Computed values

magnesium selenite (MgSeO3) in Pnma, No. 62 by r²SCAN => magnetization M 0.00 Bohr magnetons per atom
Na2Ge(OH)6 in R-3 by r²SCAN+rVV10 => magnetization M 0.00 Bohr magnetons per atom
BaAsF in Cmcm, No. 63 by r²SCAN+rVV10 => magnetization M 0.00 Bohr magnetons per atom
SrPt2 in Fd-3m by r²SCAN => magnetization M 0.00 Bohr magnetons per atom